Calculated properties

Formula	Symmetry	System	Method	Remark	Result
MnRh2S4	I41/amd	Al substituting for Rh, 1 in 8	MACE-MPA-0 (machine-learned potential)	-	substitution energy -1.6 eV
Bi3Sb9Se10Cl2Te6	P1	middle dopant pair	OFR2	doubtful: it includes the strain energy of another functional's geometry	interaction energy of the pair (negative for attraction) -0.019 eV
WMo3ReS10	Cm	isolated sheet, number of layers: 2	BEEF-vdW	-	density of states within about 0.2 eV of the Fermi level 0.372 states/eV per atom
GaBPAs	R3m	Zn substituting for Ga, under -1.2% of biaxial strain in the (0001) plane (on the ordered crystal's own axes), 1 in 7	DFT-HSE06	-	calculated widest gap near the Fermi level 1.030 eV; calculated gap between filled and empty levels 0.000 eV
CsTe	Pbam	Ba-for-Cs substitution (Ba_Cs), 6.25% Ba doping	DFT-HSE06	doubtful: the k-mesh, or the interpolation on it, may be too coarse	calculated gap between filled and empty levels 0.075 eV
Cd6S2SeTe3	P3m1	neutral Se on the Te site (Se_Te) (site 2 of 3), 36-site supercell	DFT-HSE06	-	calculated widest gap near the Fermi level 0.920 eV; calculated gap between filled and empty levels 0.920 eV
Ag8PdZnAl2	P4mm	middle dopant pair	DFT (LDA)	doubtful: it includes the strain energy of another functional's geometry	interaction energy of the pair (negative for attraction) -0.134 eV
NbV5C4	P4/m	-	DFT-r2SCAN	doubtful	shear modulus (Hill average) 152.9 GPa; Poisson's ratio (Hill average) 0.275; longitudinal speed of sound in a polycrystal 8.566 km/s; transverse speed of sound in a polycrystal 4.776 km/s; elastic Debye temperature 739.8 K